Compound & Symmetry & System & Method & Result \\
\hline
Cd2SeTe & P3m1 & Bi substituting for Te, 1 in 9 & DFT (LDA) & cell length a 4.358 Å; lattice constant c 7.248 Å; average distance from the dopant site to its 4 nearest neighbors 2.776 Å; volume change per atom 0.289 % \\
PtPdSi & I-4m2 & - & DFT (PBEsol) & cell length a 4.035 Å; lattice constant c 5.589 Å \\
rock-salt PbSe & - & Sb_{Pb}, 1 in 16 & DFT (PBE) & cell length a 6.199 Å; average distance from the dopant site to its 6 nearest neighbors 2.996 Å; volume change per atom -0.464 % \\
rhombohedral Y2PtNiBi2 & R3m, no. 160 & Au_{Ni}, 1 in 4 & DFT (PBE) & cell length a 4.728 Å; lattice constant c 23.16 Å; average distance from the dopant site to its 8 nearest neighbors 2.962 Å; volume change per atom 2.626 % \\
orthorhombic ordered W0.5Mo0.5N & Pmm2, no. 25 & - & DFT (LDA) & cell length a 2.835 Å; lattice parameter b 2.837 Å; lattice constant c 4.919 Å \\
gamma-P3N5 & Imm2, no. 44 & Si_{P} (5-fold site), 1 in 12 & DFT (PBE) & cell length a 2.646 Å; lattice parameter b 13.07 Å; lattice constant c 4.549 Å; average distance from the dopant site to its 5 nearest neighbors 1.801 Å; volume change per atom 1.974 % \\
tetragonal ordered HfGe0.5Si0.5O4 & I-4, no. 82 & Zr_{Hf} (site 2 of 2), 1 in 4 & DFT (PBE) & cell length a 4.825 Å; lattice constant c 10.59 Å; average distance from the dopant site to its 8 nearest neighbors 2.216 Å; volume change per atom 0.503 % \\
Al2InGaTeSe3 & Cm & - & PBE+D3(BJ) & cell length a 16.64 Å; lattice parameter b 3.889 Å; lattice constant c 6.748 Å; density ρ 4.619 g/cm3; mean NN distance 2.497 Å; conventional-cell β 96.70 deg \\